First-principles data

rev-vdW-DF2 gives the reaction Rh(EtCp)(CO)2(g) + 37/4 O2(g) → Rh(s) + 7 CO2(g) + 2 CO(g) + 9/2 H2O(g) (remark: this method missed its lab check, putting depositions too far uphill) a ZPE-uncorrected reaction energy (electronic energies only) of -36.72 eV, a free energy of reaction, ΔGr, at 200 °C and a partial pressure of 1 bar for each gas of -38.57 eV, a free energy of reaction, ΔGr, at 300 °C and a partial pressure of 1 bar for each gas of -38.98 eV and a free energy of reaction, ΔGr, at 400 °C and a partial pressure of 1 bar for each gas of -39.39 eV.
ωB97M-V//ωB97X-D3(BJ) predicts that the gas-phase dissociative electron attachment e⁻ + GeMe3(dmae) → GeMe2(dmae)⁻ + CH3 (dmae: 2-dimethylaminoethoxo) (remark: not checked against measurements) has a thermochemical threshold at 0 K of 1.80 eV.